triclinic C22H18N4O2 (P-1, #2) by r2SCAN+rVV10 -> effective mass of electrons 3.30 mₑ
trigonal RuBiCaO6 (P-31c, #163) by r2SCAN meta-GGA -> effective mass of electrons 1.50 mₑ
triclinic C10H24CdCl2N4S2 (P-1, #2) by r2SCAN+rVV10 -> effective mass of electrons 3.40 mₑ
tetragonal Al3AgAs2Se2 (P-4m2, #115) by r2SCAN meta-GGA -> effective mass of electrons 0.18 mₑ
monoclinic URb2Br5F (Cm, #8) by r2SCAN+U -> effective mass of electrons 16.00 mₑ
tetragonal Ag2N4H12SO4 (P-421c, #114) by r2SCAN+rVV10 -> effective mass of electrons 0.86 mₑ
triclinic C20H22Cl2CuN2O2 (P-1, #2) by r2SCAN+rVV10 -> effective mass of electrons 14.00 mₑ
trigonal NpHgLiCl6 (P312, #149) by r2SCAN+rVV10 -> effective mass of electrons 0.85 mₑ